First-principles data

r²SCAN + Kubo-Greenwood on PBEsol geometries run on TiSi2 in Fddd, randomly placed Nb atoms on Ti sites, 11.9 per 100 lattice sites, or 36% of the Ti sites, atoms at rest, averaged over directions (remark: the extrapolation to zero broadening is over 20% unsure) finished: residual resistivity ρ0 = 20.6 micro-ohm cm, ratio of residual resistivity ρ0 to defect content = 1.7 μΩ cm per % of sites
PBEsol ΔSCF on HSE06+D3(BJ) geometries run on amorphous HfO2 on monolayer WSe2, added F atom (bonded to 1 Hf at 1.94 Å; 0.1 Å into the monolayer WSe2 from the interface) at a Se vacancy with added 2 F (charge 0; 1.3 Å into the monolayer WSe2 from the interface) in a stack (remark: atoms' shifts narrowly missed their lab check; one small model of the interface) finished: F 1s core binding energy relative to EV of monolayer WSe₂, with one-line calibration to experiment = 683.56 eV
CCSD(T)//ωB97X-D3(BJ) run on the gas-phase insertion MoCl5 + SiHCl → Mo(SiHCl2)Cl4 (remark: the same calculation in ωB97M-V missed its lab check on transition metals' reaction enthalpies; an atom bridges the metal and another atom in the product) finished: enthalpy change of the reaction at 298 K = -249.0 kJ mol⁻¹
RPBE + transition-state theory with a kT/h prefactor run on trivalent Si center back-bonded to two Si atoms and one O atom near the Si(001)/HfO₂ interface, 0.6 Å into the Si from interface 2, the lower (001) face of Si against HfO2, total charge 0, reaction: Si-H → bare Si + H on a nearby anion (remark: one path at one site in one model; an end point may not be fully relaxed; the same calculation in HSE06 missed its lab check) finished: lg(kf/s⁻¹), ZPE-corrected, at 125 °C = -4.3, lg(kf/s⁻¹), ZPE-corrected, at 400 °C = 2.9
r2SCAN meta-GGA run on interstitial O near the interface of amorphous SiO2 on amorphous InGaZnO4, 5.7 Å into the amorphous InGaZnO4 from interface 1, bonded to 1 In + 1 O + 1 Zn at charge +2, bonded to 2 Ga + 1 In + 1 Zn at charge -2 (remark: one site in one model; a metastable level in HSE06; the glass itself may hold the carrier; the defect moves or rebonds away from this site; its depth differs with its charge; the same calculation in HSE06 missed its lab check) finished: ε(+1/0) − E_VBM, a-InGaZnO₄ = 0.27 eV
RPBE//rev-vdW-DF2 run on reaction Co(tmeda)Cl2* → CoCl2* + tmeda* on Si-terminated CoSi2(111) precovered with 2.7 N(CH3)2 per nm², 1.49 nm² cell, tmeda: tetramethylethylenediamine (remark: DFT didn't follow the whole path; further bonds break past the saddle; the top lies below the separated reactants or products) finished: saddle-point energy with respect to the gaseous reactant = 0.86 eV
HSE06 hybrid DFT run on W_Ga defect near the interface between amorphous Al₂O₃ and the amorphous InGa₃Zn₂O₈ beneath it, 6.4 Å into the amorphous InGa3Zn2O8 from interface 1 (remark: one site in one model; shallow levels aren't counted; includes a wider rearrangement of the stack) finished: stable charge state at the a-InGa₃Zn₂O₈ VBM = 3 e, stable defect charge for the Fermi level at the bottom of the conduction band of amorphous InGa₃Zn₂O₈ = 2 e
PBE0-D3(BJ) on r²SCAN+rVV10 geometries run on amorphous GeSe network, reaction Ge-Se + H2O → Ge-OH + H-Se of one molecule with one Ge-Se bond, mean over 2 typical bonds (remark: barely checked against measurements; a learned potential made the glass; probably about 0.2 eV too low, to judge by coupled cluster on molecules; many such bonds gave no path) finished: transition-state energy relative to the gas-phase molecule and pristine glass = 1.59 eV
r²SCAN+rVV10 run on Si₀.₅Ge₀.₅(100)-(2×1), with one H on each dimer atom, etch step (*Ge)SiF3 + HF(g) + H2O(g) → *GeH + H2O(g) + SiF4(g) (HF breaking the last Si-Ge back bond, with H2O as the proton's relay; once the site has reacted with 2 HF), at a site where one Si atom starts bonded to F at 1.58, F at 1.59, F at 1.59, Ge at 2.37 Å, 1.22 nm² cell (remark: one random arrangement of the alloy) finished: zero-point energy correction to the activation barrier, relative to the adsorbed state = 0.01 eV, ZPE correction to ETS (referenced to separated reactants) = 0.18 eV, zero-point-energy correction to the reactant co-adsorption energy before reaction = 0.17 eV, zero-point contribution to the reaction energy with reactants and products both at infinite separation = 0.01 eV
r²SCAN ΔSCF on r²SCAN+rVV10 geometries run on clean (100) surface of silicon with p(2×2) ordering of buckled dimers, O atom (bonded to H and C) of intact adsorbed phenol, coverage 0.85 per nm² finished: EB(O 1s) (adsorbate-free surface E_vac = 0, calibrated to one experimental line) = 538.36 eV
r²SCAN+rVV10 on rescaled r²SCAN geometries run on NbN in P-6m2, interstitial C, C takes a site of N and pushes that atom out, under 1 bar each of CH4 and H2, if no compound forms (remark: not checked against measurements) finished: log₁₀ solubility of C (C/host atomic ratio) at 100 °C = -76.6, log₁₀ solubility of C (C/host atomic ratio) at 400 °C = -40.0, log₁₀ solubility of C (C/host atomic ratio) at 800 °C = -22.8
BEEF-vdW + harmonic transition-state theory on rescaled rev-vdW-DF2 geometries and vibrations run on outward migration of oxygen at the Si/Ti-terminated (0001) surface of Ti₅Si₃, the most weakly bound atom of an adsorbed layer of 10.4 O atoms/nm² (5 per cell), with the others left on the surface, from its most stable site up to 2.15 Å deep to that on the surface (remark: not checked against measurements; the saddle leads to a state with another adatom moved) finished: rate constant at 200 °C expressed as log₁₀(k/s⁻¹) = -12.4, rate constant at 300 °C expressed as log₁₀(k/s⁻¹) = -8.0, rate constant at 400 °C expressed as log₁₀(k/s⁻¹) = -4.9
rev-vdW-DF2 run on reaction Mo(N(CH3)2)4* → Mo(CH3NCH2)(N(CH3)2)3* + H* on Si-terminated tetragonal MoSi2(112) precovered with 4.8 I per nm², 1.65 nm² cell (remark: this method missed its lab check on clean surfaces' barriers; the layer rearranges into a higher form than its reference, and a lower one may exist; it binds differently on the clean surface) finished: difference in gas-referenced transition-state energy between the covered and clean surfaces (covered − clean) = 1.63 eV
DD-PBE0 on HSE06 geometries run on wurtzite GaN in P6₃mc, Ca–Zn defect pair (CaGa–ZnGa), charge -1, spin 1/2, about Cs symmetry, nucleus: Ga with 4 N at 1.92 to 1.94 Å, 1.92 Å from the atom with the most spin, mean of 2 alike (remark: the isotropic part lacks core polarization) finished: ⁶⁹Ga isotropic hyperfine coupling = -91.6 MHz, ⁶⁹Ga anisotropic hyperfine parameter b (A∥ = a + 2b) = 1.20 MHz
r²SCAN+rVV10 run on amorphous SiO₂ with a surface OH concentration of 4.1 × 10¹⁴ cm⁻², etch step (*O)SiF3 + CHF3(g) → *OCHF2 + SiF4(g) (CHF3 breaking the last Si-O back bond; once the site has reacted with 2 HF), at the Si that starts bonded to F at 1.56, F at 1.57, F at 1.57 and O at 1.60 Å, whose 1.60 Å bond breaks, 1.45 nm² cell (remark: one patch of a glass that a learned potential made; one site of one small amorphous model; the saddle may be that of another motion; the surface is metastable, as it has a lower form) finished: Si-F distance at the transition state (a bond that the reaction forms) = 1.66 Å, O-C distance at the transition state (a bond that the reaction forms) = 2.48 Å, fluorine–carbon separation in the transition state for the bond that breaks = 2.65 angstrom, silicon–oxygen separation in the transition state for the bond that breaks = 1.67 angstrom
HSE06 ΔSCF on r²SCAN+rVV10 geometries run on clean β-Ga₂O₃(010) surface, N atom (bonded to 2 C and Hf, and to Ga of the surface; N-C 1.47 to 1.48 Å, N-Hf 2.52 Å, N-surface Ga 1.94 Å; one of 2 alike) of intact adsorbed Hf(NMe2)4, coverage 0.73 per nm² (remark: its lab check passed, but had no case like this; the surface is metastable, as it has a lower form; partly dissociated, with a bond stretched by over 18%; a bond of the surface opens) finished: EB(N 1s) (adsorbate-free surface E_vac = 0, calibrated to one experimental line) = 404.49 eV
vdW-DF2 run on RuCp2 adsorbed on Cu(100), with half a layer of Cl in fourfold hollows (c(2×2)), coverage 0.99 per nm², intact (remark: not checked against measurements; the slab relaxes otherwise than in r2SCAN+rVV10) finished: Ead (negative values indicate attraction to the surface) = -0.85 eV
r²SCAN-D4//ωB97X-D3(BJ) run on gas-phase dissociative ionization e⁻ + Cr(CO)5(SMe2) → Cr(CO)5⁺ + Me2S + 2 e⁻ (remark: not checked against measurements; the double hybrid and the other functionals disagree; a ground state's spin is unsure) finished: thermodynamic energy threshold E_thr at 0 K = 9.86 eV
r2SCAN meta-GGA run on HfZrO4 in Pc, F on O's site next to Y on Hf's site, polar orthorhombic phase, Hf and Zr in alternate (001) planes, charge 0, on the O site with 2 Hf at 2.04 to 2.13 Å and 1 Zr at 2.17 Å, atom: F with 1 Y at 2.20 Å, 1 Hf at 2.22 Å, 1 Zr at 2.22 Å and 6 O at 2.41 to 2.77 Å, part of the defect finished: ground-state partial charge on fluorine from Bader analysis = -0.82 e
r2SCAN meta-GGA run on amorphous multicomponent oxide with In, Ga and Zn cations in a mole ratio of 2:1:1, In atom (bonded to 5 O; 2.69 Å from the defect) at interstitial H (charge +1; as a hydroxyl; nearest metals Zn at 2.6 Å, In at 2.7 Å, In at 3.0 Å, In at 3.0 Å and In at 3.0 Å) (remark: such values missed their lab check, which had only other elements; a learned potential made the glass; includes a lasting rearrangement of the glass) finished: ¹¹⁵In NQCC (C_Q) = 263 MHz, quadrupole asymmetry parameter η = 0.79
HSE06 hybrid DFT run on dangling bond on a Si atom bonded to three N, with O added, near the interface of Si₃N₄ on the polar orientations of Al₀.₂₅Ga₀.₇₅N, 1.0 Å into the amorphous Si3N4 from interface 2, the N face, (000-1), of Al0.25Ga0.75N against Si3N4 (remark: one site in one model; a metastable level; a lower structure may be missing; the passivant also bonds to other atoms; this method missed its lab check) finished: Fermi level position above the Al₀.₂₅Ga₀.₇₅N VBM where the stable charge state changes between 0 and -1 = 1.09 eV
rev-vdW-DF2 run on a-InGaZnO₄ surface at a coverage of 6.9 OH/nm², band of the skeletal bend at N bonded to two C and Si (mixed with the skeletal bend at SiH2 bonded to N and O; N-Si stretch of SiH2 bonded to N and O; the 2nd highest in wavenumber of 3 such; one mode per cell) at the reacting site before the step O-SiH2(NEt2)* + H2O → O-SiH2(OH)* + HNEt2 (earlier: SiH2(NEt2)2 binds at O-H and loses NEt2 as HNEt2), 1.2 nm² cell (remark: not checked against measurements; one small patch, and a learned potential made the glass) finished: infrared intensity I⊥ (per cell, field perpendicular to the surface plane) = 0.0 km/mol
optB88-vdW on rev-vdW-DF2 geometries run on bare Au(111) substrate, ordered monolayer of the phosphonic acid C11H26NO3P (R-PO(OH)2 → RPO3H* + ½ H2, R = 11-aminoundecyl), 3.43 molecules per nm², 1 per cell (remark: not checked against measurements; noisy by about 0.05 eV; without the herringbone reconstruction) finished: work function of the bare surface = 5.48 eV
HSE06 on r²SCAN geometries run on amorphous In-Zn oxide (In:Zn = 1:2), In atom (bonded to 5 O; 3.37 Å from the defect) at interstitial H (charge +1; as a hydroxyl; nearest metals Zn at 2.3 Å, Zn at 2.4 Å, Zn at 2.6 Å, Zn at 2.6 Å and Zn at 2.6 Å) (remark: such values missed their lab check, which had only other elements; a learned potential made the glass; the sign means little, as η is near 1) finished: ¹¹⁵In NQCC (C_Q) = -304 MHz
r2SCAN meta-GGA run on antimony-doped TiO₂ in the anatase (I41/amd) structure (Sb on 3.12% of Ti sites, 9.1×10²⁰ Sb atoms per cm³), periodic array of neutral dopants, at the undoped r2SCAN lattice, no spin-orbit coupling (remark: not checked against measurements) finished: penetration of the Fermi level into the conduction band = 0.308 eV
RPBE on rescaled r²SCAN geometries run on RhAl in Pm3̄m, I in an interstitial position (Iᵢ), under 1 bar of I2, if no compound forms (remark: not checked against measurements; the small cell strains the interstitial, raising its energy) finished: common logarithm of the equilibrium I-to-host atom ratio in solid solution at 100 °C = -159.5, common logarithm of the equilibrium I-to-host atom ratio in solid solution at 400 °C = -90.4, common logarithm of the equilibrium I-to-host atom ratio in solid solution at 800 °C = -58.4
RPBE at r²SCAN's lattice run on wurtzite AlN in P6₃mc, B–Hf defect pair (BAl–HfAl), charge +1, C1 symmetry, local vibrational mode: the 2nd highest of 2, mostly of atoms other than the defect's B, in a phonon gap (remark: its lab check passed, but had no case like this) finished: vibrational frequency in the harmonic approximation = 589 cm⁻¹
r2SCAN meta-GGA run on diffusion of the interstitial C along the Σ11 (113)[1-10] symmetric tilt grain boundary in L12 Al3Sc (remark: not checked against measurements) finished: migration energy along [11̄0] = 1.02 eV, migration energy along [332̄] = 1.81 eV, lowest activation energy for migration along the boundary minus that in the bulk = -0.96 eV, migration barrier in the easiest direction minus the bulk's, plus the segregation energy = -1.39 eV
harmonic transition-state theory on optB88-vdW//rev-vdW-DF2 run on surface reaction MoOF₄_ads → MoF₄_ads + O_ads on Mo(110) with 14.3 × 10¹⁴ cm⁻² of preadsorbed Al, 1.12 nm² cell (remark: the same calculation in rev-vdW-DF2 missed its lab check on clean surfaces' barriers; an adsorbed state may be short-lived; it may split as it lands; the barrier may be far too high, as the path may not begin at the reactant's lowest pose; the barrier may be far too high, as the top wasn't joined to the reactant; no saddle, as the path falls straight to the products; may be too fast, as any rise to the separated fragments isn't counted) finished: log10 of the forward rate coefficient in s⁻¹ at 200 °C = 8.1, log10 of the forward rate coefficient in s⁻¹ at 300 °C = 8.8, log10 of the forward rate coefficient in s⁻¹ at 400 °C = 9.3
r2SCAN meta-GGA run on amorphous In-Ga oxide (In:Ga = 1:1), O atom (bonded to 1 In and 2 Ga; 3.01 Å from the defect) at an O vacancy (charge 0; the missing O was bonded to 3 Ga; nearest metals Ga at 1.5 Å, Ga at 1.6 Å, Ga at 2.4 Å, In at 3.4 Å and Ga at 3.4 Å) (remark: such values missed their lab check; a learned potential made the glass) finished: nuclear quadrupole coupling constant C_Q of ¹⁷O = 5.48 MHz, quadrupole asymmetry parameter η = 0.23
r2SCAN meta-GGA run on amorphous In-Zn oxide (In:Zn = 5:1), In atom (bonded to 6 O; 2.57 Å from the defect) at interstitial H (charge +1; as a hydroxyl; nearest metals Zn at 2.3 Å, Zn at 2.3 Å, In at 2.5 Å, In at 2.6 Å and In at 2.7 Å) (remark: not checked against measurements; a learned potential made the glass; without the cell's charged background, about 0.2 eV higher per unit of positive charge; with the core hole its sign may differ) finished: initial-state indium 1s core-electron binding energy minus its mean value in the film without defects = -0.25 eV, change in the atom's initial-state In 1s binding energy on introducing the defect = 0.35 eV
RPBE//rev-vdW-DF2 run on the reaction Si3H8* → SiH3SiH2SiH2* + H* on Co/Si-terminated CoSi(100) precovered with 4.3 PF3 per nm², 1.17 nm² cell (remark: not checked against measurements; an adsorbed state may be short-lived) finished: surface reaction energy ΔE, each adsorbate in its own cell = 0.15 eV